| Compound | Case | Theory | Remark | Result |
|---|---|---|---|---|
| F on O's site in amorphous In-Zn oxide (In:Zn = 1:3) | at an O site originally bonded to Zn at 1.95 Å, Zn at 2.00 Å, Zn at 2.03 Å, In at 2.05 Å | HISS | a learned potential made the glass; not checked against measurements; one site in one model; includes a lasting rearrangement of the glass | reaction energy of filling the O vacancy (negative if favourable) (from ½F2, charge 0 when empty and +1 when filled, Fermi level at the conduction band minimum) -4.51 eV; reaction energy of filling the O vacancy (negative if favourable) (from ½F2, charge +2 when empty and +1 when filled, Fermi level at the conduction band minimum) -5.42 eV |
| Cl_O in amorphous In-Ga-Zn-O (In:Ga:Zn = 3:2:1) | site average | HSE06 | a learned potential made the glass; not checked against measurements | reaction energy of filling the O vacancy (negative if favourable) (from ½Cl2, charge +2 when empty and +1 when filled, Fermi level at the conduction band minimum) -1.95 eV |